First-principles data

At the PBE+U level, Na3PtMnO4 in No. 63 shows a calculated k-mesh bandgap (can be wider than the actual bandgap, values under 0.1 eV given as 0) of 1.60 eV. At the PBE+U level, Li2CrSiO5 in Pmn21 shows a calculated k-mesh bandgap (can be wider than the actual bandgap, values under 0.1 eV given as 0) of 1.25 eV.